Computed values

Task: estimate the hybrid DFT (HSE06) result for nickel trichloride [P312].
Answer: theoretical minimum direct band gap 1.81 eV